Computed values

Formula  Space group  Theory  Bulk modulus in the Reuss approximation at room temperature from the r2SCAN meta-GGA [GPa]
GdAsO4  I41/amd  r2SCAN, Reuss's bound at 300 K  127.6
Ta₄Ag₃Al₄C₂  P3̄m1  r2SCAN, Reuss's bound at 300 K  144.2
Zr5ZnSn3  P63/mcm  r2SCAN, Reuss's bound at 300 K  110.9
Cs₂SnSe₂S  C2/m  r2SCAN+rVV10, Reuss's bound at 300 K  14.1